Computed values

Within transition-state theory on optB88-vdW//r²SCAN+rVV10, the reaction NH2* + butanal → N=C4H8* + H2O on AlN(0001), with NH2 on three in four of the top Al atoms and NH3 on the rest (1.00 nm² cell, gas at 10 Pa) (remark: r2SCAN+rVV10 missed its lab check on sticking probabilities; a higher saddle may lie on the way; a lower path may exist; a lower, reacted state exists; other bonds change too; the polar slab has an unscreened field; with estimated vibrations) is found to have a Arrhenius activation energy of the reaction from the adsorbed state (250 °C) of 2.09 eV, a log10 of the rate constant of the reaction from the adsorbed state in s⁻¹ (250 °C) of -9.5, a log10 of the reverse rate constant in s⁻¹ (250 °C) of -3.8 and a log10 of the reaction probability per collision (250 °C) of -21.4.